First-principles data

A two-dimensional crystal of Ta2Sn2Se7S was studied in PET-MAD-S 1.6 (machine-learned potential), where its energy of mixing from TaSnS4 and TaSnSe4 as such sheets equals -2.024 meV/atom.